MACE-MPA-0 (machine-learned potential) predicts that PdNi$_{2}$Si$_{3}$ (space group P4mm) (remark: without LO-TO splitting) has a highest zone-center phonon of 351 cm-1.
DFT-PBEsol gives Ta$_{6}$CN$_{5}$ (space group P2/m) (at 6 GPa) a longest distance from N to its first shell of neighbours of 2.212 Å and a change in volume of -1.658 %.
DFT-PBE gives Ti$_{2}$MoFe (space group P2/m) (+1% uniaxial strain along [001]) a magnetic moment of 0.11 μB/atom.
DFT-PBEsol predicts that ScZrMo$_{4}$ (space group F$\bar{4}$3m) (at 10 GPa) has a lattice constant a of 7.395 Å, a density of 8.540 g/cm³, a mean distance to the nearest neighbour of 2.763 Å and a mean distance from the Sc site to its 16 nearest neighbours of 3.100 Å.
PBE+D3 predicts that alpha-NaAlO2 (space group R-3m) (+2.4% biaxial strain in the (0001) plane) has an electron effective mass of 0.37 m_e.
HSE03 gives an ultrathin sheet of CrNbS$_{4}$ (on the lattice of CrNbSe4) a largest spin moment on one atom of 3.042 μB.
DFT (r2SCAN) predicts that RuAl$_{2}$B$_{6}$ (space group R$\bar{3}$m) has a density of states within about 0.2 eV of the Fermi level of 0.431 states/eV per atom.
PW91 gives ZrNbF$_{6}$ (space group Fm$\bar{3}$m) (-1.5% biaxial strain in the (001) plane) a density of states within about 0.2 eV of the Fermi level of 0.948 states/eV per atom.
DFT-PBE gives CeAgCuGe$_{2}$ (space group I$\bar{4}$m2) (-0.5% biaxial strain in the (001) plane) a volume of 19.2 Å³/atom.
DFT-PBEsol predicts that Ir$_{2}$GeSi (space group P2$_{1}$/m) has a volume of 14.8 Å³/atom.
DFT-PBEsol predicts that WGeSi (space group Cm) (+1.2% uniaxial strain along [100]) has a lattice constant a of 12.36 Å, a lattice constant b of 4.601 Å, a lattice constant c of 4.610 Å, a density of 11.03 g/cm³, a mean distance to the nearest neighbour of 2.626 Å and a shortest distance from Ge to its first shell of neighbours of 2.632 Å.
PBE+D3(BJ) gives 2H-gallium(II) sulfide (on the lattice of GaSe) an elastic constant C33 of 7.17 GPa, an elastic constant C44 of 5.71 GPa and a Poisson's ratio (Hill average) of 0.120. Experiment gives unstrained GaS (P63/mmc) a C44 of 9.96 GPa. Experiment gives unstrained GaS (β, P63/mmc) a C33 of 36.4 GPa (neutron scattering).
PBE+D3 gives rock-salt silver chloride (space group Fm$\bar{3}$m) (+4.5% shear strain between [001] and [110]) (remark: doubtful) a hole mass (harmonic mean over directions) of 0.678 m_e.
DFT-PBE gives La$_{4}$Hf$_{3}$O$_{12}$ (space group R$\bar{3}$) (on the lattice of La4Ti3O12) an electron effective mass of 1.40 m_e.
EAM (force field) predicts that FeCo2Ni (space group P4/mmm) (+2.4% biaxial strain in the (001) plane) has a volume of 11.2 Å³/atom.
PET-OMAD-S (machine-learned potential) predicts that Hg$_{3}$S$_{2}$Se (space group P3m1) has a volume of 26.5 Å³/atom.